DFT-PBE predicts that a sheet of LiBiCl4 (+0.75% biaxial strain in its plane) has an electron affinity of 4.69 eV.

DFT-PBEsol gives a 2D sheet of platinum diselenide an electron affinity of 4.34 eV.

DFT (LDA) predicts that a 2D sheet of molybdenum ditelluride has an electron affinity of 3.94 eV.

DFT-r2SCAN predicts that a sheet of SnSe2 has an electron affinity of 5.23 eV.

DFT-PBEsol gives a 2D sheet of cadmium fluoride an electron affinity of 4.94 eV.

rev-vdW-DF2 predicts that a 2D sheet of SSeSn has an electron affinity of 5.57 eV.

LAK gives a 2D sheet of ordered HfS<sub>0.75</sub>Te<sub>0.75</sub>Se<sub>0.5</sub> (+2% biaxial strain in its plane) an electron affinity of 4.78 eV.

DFT-PBE predicts that a 2D sheet of ordered W<sub>0.5</sub>Mo<sub>0.5</sub>Se<sub>1.5</sub>Te<sub>0.5</sub> (-0.75% uniaxial strain in its plane, at right angles to a shortest lattice vector) (remark: doubtful) has an electron affinity of 3.97 eV.

r2SCAN+rVV10 gives a 2D sheet of tungsten ditelluride (+1.6% uniaxial strain in its plane, at right angles to a shortest lattice vector) an electron affinity of 3.82 eV.

rSCAN predicts that a 2D sheet of AsP (-0.75% biaxial strain in its plane) has an electron affinity of 4.04 eV.

DFT-PBE gives a 2D sheet of Al<sub>2</sub>BrP an electron affinity of 4.46 eV.

DFT-r2SCAN predicts that a sheet of GeSb2Te4 has an electron affinity of 4.16 eV.

HSE06@PBE gives a sheet of GeSe (on the lattice of SnSe) an electron affinity of 3.68 eV.

DFT-PBE predicts that a 2D sheet of Sb<sub>2</sub>SeTe<sub>2</sub> (+1% biaxial strain in its plane) has an electron affinity of 4.15 eV.

HSE06@PBE predicts that a 2D sheet of BiInSb<sub>4</sub>Se<sub>6</sub>Te<sub>3</sub> (remark: doubtful) has an electron affinity of 4.55 eV.

DFT-PBE predicts that a 2D sheet of H<sub>2</sub>Mg<sub>2</sub>O<sub>3</sub> has an electron affinity of 1.11 eV.